According to r²SCAN, RbVN2 in I-42d, #122 has a formation energy of -0.98 eV per atom. At the MACE-MPA-0 (machine-learned potential) level, Fe4Al3 in I4/mmm shows a formation energy of -0.22 eV per atom. According to GGA-PBEsol, RbSnCl2I in P-1, #2 has a formation energy of -1.33 eV per atom. At the r²SCAN level, SrAg2GaSi in I4mm, #107 shows a formation energy of -0.32 eV per atom. According to r²SCAN+D4, LaAg2Al2 in I4/mmm, #139 has a formation energy of -0.36 eV per atom. According to HSE06, MgRhSb in F-43m, #216 (remark: doubtful: it includes the strain energy of another functional's geometry) has a formation energy of -0.66 eV per atom. At the GGA-PBEsol level, Y2NiPdAs2 in Pmc21 shows a formation energy of -1.15 eV per atom. According to mBEEF, Pt3TeSe5 in R3, #146 (remark: doubtful: it includes the strain energy of another functional's geometry) has a formation energy of -0.38 eV per atom. At the r²SCAN level, YSc2Ir3 in P4/mmm, #123 shows a formation energy of -1.05 eV per atom. At the PET-OMat-S (machine-learned potential) level, BaPtIn2 in Cmcm, #63 shows a formation energy of -0.64 eV per atom. At the r²SCAN+D3(BJ)-ATM level, TaTi2Sn2Se10 in C2/m, #12 shows a formation energy of -0.84 eV per atom. At the r²SCAN+D3(BJ)+SOC level, In7GaAs6Sb2 in Pm, #6 shows a formation energy of -0.31 eV per atom. At the rev-vdW-DF2 level, MnPtS4 in P2/m (remark: doubtful: it relaxed to a cell whose proportions differ from the given one's by over 8%) shows a formation energy of -0.55 eV per atom. Experimentally, Ni2B (tetragonal, I4/mcm) has a formation enthalpy of -63.8 kJ/mol (298 K). According to r²SCAN+rVV10, dinickel boride in Pnma, #62 has a formation energy of -0.27 eV per atom. According to HSE06, ScAgTiSeS3 in C2/m, #12 (remark: doubtful: it includes the strain energy of another functional's geometry) has a formation energy of -1.38 eV per atom. At the HSE06 level, PtAg in R-3m, #166 (remark: doubtful: it includes the strain energy of another functional's geometry) shows a formation energy of -0.02 eV per atom. According to optB88-vdW, ScHf5C6 in C2/m, #12 (remark: doubtful: it includes the strain energy of another functional's geometry) has a formation energy of -1.06 eV per atom. At the SCAN level, LaRhGa4SiGe in P4mm, #99 (remark: doubtful: it includes the strain energy of another functional's geometry) shows a formation energy of -0.56 eV per atom. According to HSE06, Hf6ZrTiN2 in Fm-3m, #225 has a formation energy of -0.70 eV per atom. According to PET-MAD-S 1.6 (machine-learned potential), LaNbSi3 in P63/mmc, #194 has a formation energy of -0.68 eV per atom. According to r²SCAN, Sb2WO6 in C2/m (remark: doubtful: it includes the strain energy of another functional's geometry) has a formation energy of -1.75 eV per atom. At the PBEsol+D3(BJ) level, BaCaAg2As2 in P-3m1, #164 shows a formation energy of -0.80 eV per atom. At the PET-OMat-S (machine-learned potential) level, Mg4La3Ag4 in Immm, #71 shows a formation energy of -0.26 eV per atom. At the r²SCAN+D3(BJ)-ATM level, La2Pd6Sn in P-3m1, #164 shows a formation energy of -0.80 eV per atom. At the optB86b-vdW level, Ag2SnSe3 in Fdd2 (remark: doubtful: it includes the strain energy of another functional's geometry) shows a formation energy of -0.17 eV per atom. At the GGA-PBEsol level, Sr6ZnBi2 in P-62m, #189 shows a formation energy of -0.55 eV per atom. According to LDA, WMo2Se4Te2 in Cm, #8 (remark: doubtful: it includes the strain energy of another functional's geometry) has a formation energy of -0.45 eV per atom. According to HSE06, WCu4Al3 in P4/mmm, #123 (remark: doubtful: it includes the strain energy of another functional's geometry) has a formation energy of -0.02 eV per atom. According to r²SCAN, Ta2Re2W3 in Cm, #8 has a formation energy of -0.15 eV per atom. At the HSE06 level, PdPtNiTe6 in P312, #149 (remark: doubtful: it includes the strain energy of another functional's geometry) shows a formation energy of -0.39 eV per atom. At the BEEF-vdW level, HfTiSi2O8 in Imm2, #44 shows a formation energy of -2.84 eV per atom. At the MS1 level, a freestanding sheet of Ta2W2S7Se in Cm, #8 (1-layer) (remark: doubtful: it includes the strain energy of another functional's geometry) shows a formation energy of -0.85 eV per atom.